First-principles data

3C-silicon carbide, zirconium replacing carbon, q = +2, Zr relaxed off-site to a vacancy–interstitial-like geometry, no electron–phonon scattering, defect density 1e20 cm⁻³ / HSE06 (partly with r2SCAN force constants) + T-matrix and Boltzmann transport (remark: the same calculation in r2SCAN missed its lab check on dopants that give free carriers; the defect's scattering is probably a little low; from a small supercell, whose images affect the defect strongly) / average rate of phonon scattering by defects at 2 THz from bond-stiffness changes alone: 0.56 ns⁻¹ / average rate of phonon scattering by defects at 3 THz from bond-stiffness changes alone: 3.4 ns⁻¹ / average rate of phonon scattering by defects at 4 THz from bond-stiffness changes alone: 16 ns⁻¹ / average rate of phonon scattering by defects at 6 THz from bond-stiffness changes alone: 290 ns⁻¹ / average rate of phonon scattering by defects at 8 THz from bond-stiffness changes alone: 220 ns⁻¹ / average rate of phonon scattering by defects at 12 THz from bond-stiffness changes alone: 200 ns⁻¹
amorphous In-Ga-Zn oxide (In:Ga:Zn = 1:2:1), hydroxyl's O at an O vacancy holding two H (charge +2) / HSE06 on r2SCAN geometries (remark: such values missed their lab check; a learned potential made the glass; some sites include a lasting rearrangement of the glass) / average absolute ¹⁷O quadrupole coupling constant C_Q for 4 sites: 6.18 MHz / ¹⁷O C_Q magnitude (min of 4 sites): 5.43 MHz / largest absolute ¹⁷O NQCC (C_Q) of 4 oxygen sites: 6.76 MHz / spread (1 s.d.) in the absolute value of the nuclear quadrupole coupling constant C_Q of ¹⁷O among 4 sites: 0.55 MHz
amorphous mixed oxide of indium, gallium and zinc in the atomic proportions 2:1:1, Ga atom (bonded to 4 O; 3.08 Å from the defect) at interstitial H (charge +1; as a hydroxyl; nearest metals In at 2.6 Å, In at 2.8 Å, In at 2.8 Å, In at 3.0 Å and Ga at 3.1 Å) / LAK on r2SCAN geometries (remark: such values missed their lab check; a learned potential made the glass) / C_Q(⁷¹Ga): 20.6 MHz
N on O's site in amorphous Ga2O3, at an O site originally bonded to Ga at 1.83 Å, Ga at 1.91 Å, Ga at 1.92 Å / HSE06 (relaxed in HSE06) (remark: a learned potential made the glass; not checked against measurements, and a related check on crystals missed; one site in one model) / (+1/0) charge transition level below the CBM: 2.12 eV / (0/−1) charge transition level below the CBM: 1.43 eV / (+1/−1) charge transition level above the VBM: 1.73 eV / (+1/0) charge transition level above the VBM: 1.39 eV / (0/−1) charge transition level above the VBM: 2.07 eV
tungsten oxytetrachloride in I4 / optB88-vdW//rev-vdW-DF2 (remark: not checked against measurements; has imaginary modes) / enthalpy of formation (from solid W and O₂ gas and Cl₂ gas): -1.4 eV/atom
NH2/NH-terminated amorphous Si3N4 (4.3 NH2/nm², 4.3 NH/nm²), tetrakis(ethylmethylamido)hafnium adsorbed on a full inhibitor layer of acetic acid (bound by AcOH + NH2* → C2H3O2* + NH3; 4.3 per nm²), less one molecule per cell,, 1.16 nm² surface unit cell, gas-phase pressure of 10 Pa / transition-state theory on rev-vdW-DF2//r2SCAN+rVV10 (remark: not checked against measurements; crowded by its periodic images; one patch of a glass that a learned potential made; the slab has a lower form; with estimated vibrations) / log10(equilibrium coverage) of the molecularly adsorbed species at 250 °C, as a fraction of sites and with reactions neglected: -8.9
*CH2CH + *O → *CH2C + *OH on Ni(111) / RPBE//rev-vdW-DF2 (remark: not checked against measurements) / ΔE_rxn (species adsorbed separately): -0.13 eV
isolated system of one neutral cadmium atom and one neutral tellurium atom, head-on impact, CM-frame energies, lowest electronic state obtained / scalar-relativistic PBE0 (remark: not checked against measurements) / minimum interatomic separation R_min in a collision at 1 eV: 2.108 angstrom / minimum interatomic separation R_min in a collision at 3 eV: 1.976 angstrom / minimum interatomic separation R_min in a collision at 10 eV: 1.756 angstrom / minimum interatomic separation R_min in a collision at 30 eV: 1.511 angstrom / minimum interatomic separation R_min in a collision at 100 eV: 1.233 angstrom / minimum interatomic separation R_min in a collision at 300 eV: 0.990 angstrom
lone zirconium atom on a free-standing one-layer h-BN membrane with a 21.8° pentagon/heptagon tilt grain boundary of the B-B bonded type, adatom binding site reached from the lower side / r2SCAN+rVV10 (remark: this method missed its lab check) / out-of-plane position relative to the sheet center plane: -1.80 angstrom
reaction Zr(cyclo[CCHCHCHCH])(N(CH3)2)3* → Zr(N(CH3)2)3* + cyclo[CCHCHCHCH]* on Si-terminated ZrSi2(021) (axes c < a < b) / rev-vdW-DF2 / Zr-C bond length in the transition state (breaking bond): 3.37 angstrom / imaginary frequency of the transition state (magnitude, rigid slab): 75 cm^-1 / net adsorbate charge at the transition state from Bader analysis: -1.49 e / ΔE_ZPE‡ for the forward reaction: -0.11 eV
amorphous oxide of Ga and Zn in the atomic ratio 1:5, Zn atom (bonded to 4 O; 4.00 Å from the defect) at interstitial H (charge -1; as H on metal; nearest metals Zn at 1.7 Å, Zn at 2.0 Å, Zn at 2.2 Å, Zn at 3.0 Å and Ga at 3.2 Å) / LAK on r2SCAN geometries (remark: such values missed their lab check; a learned potential made the glass; usually not the lowest form at this charge) / ⁶⁷Zn NMR quadrupolar coupling parameter C_Q: -18.1 MHz
single Ru adatom on the Mo(110) surface whose outermost layer is one-quarter Ag / r2SCAN+rVV10 (remark: this method missed its lab check on metal adatoms; the adatom is metastable, as it's lower once it enters or rearranges the surface; the added element's arrangement is assumed) / atomic adsorption energy with respect to the isolated atom (negative means binding): -6.182 eV
clean Ru(0001) surface, tricarbonyl(2,3-dimethylbutadiene)ruthenium adsorbed, 1.01 nm² surface unit cell, gas-phase pressure of 10 Pa / transition-state theory on optB88-vdW//r2SCAN+rVV10 (remark: not checked against measurements) / log10(equilibrium coverage) of the molecularly adsorbed species at 250 °C, as a fraction of sites and with reactions neglected: 0.0
tetragonal lead titanate in P4mm, chlorine replacing oxygen, on the 1b site with 1 Ti neighbours at a mean 1.76 Å, with chemical potentials relative to the elements of 0 eV for Cl and 0 eV for O / r2SCAN with HSE06 band edges + a polaron self-interaction correction (remark: not checked against measurements) / formation energy in the 0 charge state with the Fermi level at the valence band maximum: 2.88 eV
amorphous InGaZnO4 generated with a cooling rate of 270 K/ps, Ga atom (with a share of the trapped electrons; neighbours O at 1.84, 1.97 and 1.98 Å; nearest metal In at 2.93 Å; 1.61 Å from the defect) at an O vacancy (charge 0; the missing O was bonded to 1 In, 1 Ga and 1 Zn; nearest metals Ga at 1.6 Å, In at 2.4 Å, Zn at 2.5 Å, Zn at 2.8 Å and In at 3.0 Å) / r2SCAN (remark: a learned potential made the glass; it may ionize in a larger cell) / gain ΔN_s in sphere-integrated s-state occupation, referenced to the same atom in the defect-free system: 0.12
amorphous In-Ga-Zn oxide (In:Ga:Zn = 1:3:6), O atom (bonded to 1 In and 3 Zn; 2.68 Å from the defect) at interstitial H (charge -1; as H on metal; nearest metals Ga at 1.6 Å, Zn at 1.9 Å, Zn at 2.6 Å, Ga at 2.7 Å and Ga at 3.1 Å) / HSE06 on r2SCAN geometries (remark: such values missed their lab check; a learned potential made the glass; usually not the lowest form at this charge) / C_Q(¹⁷O): 2.54 MHz
amorphous In-Ga-Zn oxide (In:Ga:Zn = 4:1:1), In atom (bonded to 5 O; 3.68 Å from the defect) at an O vacancy holding one H (charge -1; as H on metal; the missing O was bonded to 3 In and 1 Ga; nearest metals In at 2.2 Å, In at 2.2 Å, Ga at 2.6 Å, In at 2.9 Å and In at 3.0 Å) / r2SCAN (remark: not checked against measurements; a learned potential made the glass; metals trap two of the electrons, and in HSE06 such forms are almost never as stable as charge +1; includes a lasting rearrangement of the glass; without the cell's charged background, about 0.2 eV higher per unit of positive charge; with the core hole its sign may differ) / ΔE_B(In 1s, initial state) with respect to the pristine-film In average: 0.37 eV / change in the atom's initial-state In 1s binding energy on introducing the defect: -0.18 eV
Lu3SnC in Pm-3m, r2SCAN structure / HSE06 / mean Fermi velocity v_F: 5.66 ×10⁵ m/s
capacitor stack at 0 V (film: wurtzite AlN (0001), both electrodes: Zr-terminated ZrB2 (0001)), ferroelectric: 8 cation layers, single domain, electrodes: AlB2-type ZrB2 strained to the ferroelectric, interfaces: abrupt / PBEsol in Quantum ESPRESSO on r2SCAN+rVV10 geometries (remark: the same calculation in HSE06 missed its lab check) / electron barrier height for polarization directed away from the interface: 0.33 eV / n-type Schottky barrier with polarisation pointing towards the interface: 2.39 eV / depth of the valence-band maximum below the electrode Fermi level (P away from the interface): 3.93 eV / Φ_p (P pointing toward the interface): 1.87 eV
O vacancy with 2 added H near the a-SiO2/a-InGaZnO4 interface (model 2), distance from interface 1 into the amorphous SiO2: 5.7 Å / HSE06 (remark: one site in one model; the passivant doesn't stay bonded at the defect; not checked against measurements) / E_bind(2 H) referenced to free atoms, positive for binding, q = +2 for both initial and final states: 4.58 eV
wurtzite beryllium oxide in P63mc, zinc replacing beryllium, direction-averaged, defect charge -2, carrier-phonon scattering not included / PBEsol (partly with r2SCAN force constants) + T-matrix and Boltzmann transport (remark: the same calculation in r2SCAN missed its lab check on dopants that give free carriers; the defect's scattering is probably a little low) / lattice thermal conductivity at 300 K for a defect concentration of 1 × 10¹⁷ cm⁻³: 369 W/m·K / lattice thermal conductivity (LTC) with 1 × 10^18 defects/cm^3 at T = 300 K: 357 W/m·K / phonon contribution to the thermal conductivity at 300 K with 1 × 10¹⁹ defects per cm³: 277 W/m·K / lattice heat conductivity for 1 × 10²⁰ defects per cubic centimetre at 300 K: 108 W/m·K / lattice thermal conductivity at 300 K for a defect concentration of 1 × 10²¹ cm⁻³: 27.7 W/m·K
hydroxyl-terminated monoclinic HfO2(-111) with 2.3 terminal and 2.3 bridged OH per nm², band of the bend of OH bonded to two Hf (the lower in wavenumber of 2 such; 3 modes per cell), A_cell = 1.3 nm² / r2SCAN+rVV10 (remark: not checked against measurements) / per-cell infrared absorption intensity for light polarized normal to the surface: 110 km/mol
CHCCH(ads) on W(110) / optB88-vdW//rev-vdW-DF2 (remark: the same calculation in rev-vdW-DF2 missed its lab check) / formation energy referenced to gas-phase CH4 and H2: 1.96 eV
a shorted capacitor of wurtzite AlN (0001) between N-ended VN(111) electrodes, 8 cation planes thick, rock-salt VN strained to fit the film, abrupt single-domain model / spin-polarized r2SCAN+rVV10 on geometries relaxed without spin (remark: the same calculation in HSE06 missed its lab check; the electrode is strained by up to 5.6%; an electrode reconstructed) / electron barrier height for polarization directed away from the interface: 3.58 eV / n-type Schottky barrier with polarisation pointing towards the interface: 4.10 eV / depth of the valence-band maximum below the electrode Fermi level (P away from the interface): 1.37 eV / Φ_p (P pointing toward the interface): 0.85 eV
gaseous CrO, name: chromium monoxide / r2SCAN-D4//ωB97X-D3(BJ) (remark: not checked against measurements) / vertical ionization energy: 8.43 eV / vertical electron affinity (VEA): 0.87 eV
FNO adsorbed on bare Cu(111), coverage 1.14 per nm², reacted: split into F (on Cu) and NO (on Cu), 1 F-N bond opened / rev-vdW-DF2 / shortest N-Cu bond length between adsorbate and surface: 1.98 angstrom
amorphous mixed oxide of indium, gallium and zinc in the atomic proportions 2:2:1, In atom (with a share of the trapped electrons; neighbours O at 2.21, 2.21 and 2.26 Å; nearest metal In at 3.15 Å; 3.88 Å from the defect) at interstitial H (charge -1; as a hydroxyl; nearest metals In at 2.6 Å, In at 2.6 Å, In at 2.8 Å, Zn at 3.1 Å and In at 3.2 Å) / LAK ΔSCF on r2SCAN geometries (remark: not checked against measurements; a learned potential made the glass; metals trap two of the electrons, and in HSE06 such forms are almost never as stable as charge +1; includes a lasting rearrangement of the glass; without the cell's charged background, about 0.2 eV higher per unit of positive charge) / In 3d XPS binding energy shift vs. the mean over In atoms in the defect-free film: -0.20 eV
zircon (ZrSiO4), magnesium replacing zirconium / HSE06 (remark: the host's gap may be too narrow) / (0/−2) charge transition level above the VBM: 1.17 eV / (0/−2) charge transition level below the CBM: 5.27 eV
Si(OSiH3) + F⁺ + 2e⁻ channel in the electron ionization of gas-phase SiF(OSiH3) / r2SCAN-D4//ωB97X-D3(BJ) (remark: not checked against measurements) / thermochemical threshold at 0 K: 23.98 eV
gas-phase DI channel e⁻ + SnFI3 → 2e⁻ + SnFI2⁺ + I / PBE0-D3(BJ)//ωB97X-D3(BJ) (remark: not checked against measurements) / thermochemical threshold at 0 K: 10.52 eV
CH3CH(CH3)CH3 adsorbed on Al/Sc-terminated Al3Sc(111) / RPBE//rev-vdW-DF2 (remark: the same calculation in rev-vdW-DF2 missed its lab check) / E_ad (negative = bound): 0.16 eV / formation energy referenced to gas-phase CH4 and H2: 2.52 eV
silicon, copper interstitial complexed with substitutional boron, charge 0, atom: Cu with 1 B at 2.10 Å and 9 Si at 2.47 to 2.90 Å, part of the defect / r2SCAN ΔSCF (remark: such values missed their lab check, which had only other elements; one k-point can split like atoms by about 0.3 eV) / Cu 2p core-level binding energy shift relative to interstitial Cu in charge state +1: -0.34 eV / initial-state Cu 2p binding-energy shift with respect to the Cu interstitial with charge +1: -0.23 eV / final-state component of the Cu 2p CLS (vs. Cu_i with q = +1): -0.11 eV